Simulation summary

formula, symmetry, case, method, remark, result
cubic BP, F-43m, [100] tensile deformation with full transverse and shear relaxation, r²SCAN, on a k-mesh that may miss the band edges, calculated band gap (at 27.5% tensile strain) 0.00 eV
cubic ScN, Fm-3m, [111] tensile deformation with full transverse and shear relaxation, r²SCAN, on a k-mesh that may miss the band edges; past the first instability in r2SCAN, calculated band gap (at 40% tensile strain) 0.00 eV; calculated band gap (at 42.5% tensile strain) 0.00 eV; calculated band gap (at 45% tensile strain) 0.00 eV
cubic SiC, F-43m, [210] tensile deformation with full transverse and shear relaxation, r²SCAN, on a k-mesh that may miss the band edges, calculated band gap (at 12.5% tensile strain) 0.55 eV; calculated band gap (at 15% tensile strain) 0.31 eV; calculated band gap (at 17.5% tensile strain) 0.09 eV; calculated band gap (at 20% tensile strain) 0.00 eV; calculated band gap (at 22.5% tensile strain) 0.00 eV; calculated band gap (at 25% tensile strain) 0.00 eV
orthorhombic HfO2, Pca2_1, "polar orthorhombic cell, lattice parameters b < c < a, shear along [100] on (001), other stresses fully relaxed", r²SCAN, on a coarse k-mesh that may miss the band edges, band gap (at r2SCAN's highest stress) 4.94 eV
CdSe, F-43m, "in tension along [110], other stresses relaxed", HSE06 on r2SCAN geometries, on a coarse k-mesh that may miss the band edges, band gap (at r2SCAN's highest stress) 1.16 eV
SrF2, Fm-3m, "fluorite-type structure, in tension along [110], other stresses relaxed", HSE06 on r2SCAN geometries, past the first instability in r2SCAN; on a coarse k-mesh that may miss the band edges, band gap (at r2SCAN's highest stress) 7.85 eV
cubic AlN, F-43m, [110] tensile deformation with full transverse and shear relaxation, HSE06 on r2SCAN geometries, on a coarse k-mesh that may miss the band edges, band gap (at r2SCAN's highest stress) 3.78 eV
hexagonal BeO, P6_3mc, "wurtzite-type, sheared along [2-1-10] on (0001) with the remaining stresses relaxed to zero", r²SCAN, on a k-mesh that may miss the band edges, calculated band gap (at 38.5% shear strain) 7.20 eV
BeSe, F-43m, "in shear on (111) along [11-2], other stresses relaxed", HSE06 on r2SCAN geometries, on a coarse k-mesh that may miss the band edges, band gap (at r2SCAN's highest stress) 1.33 eV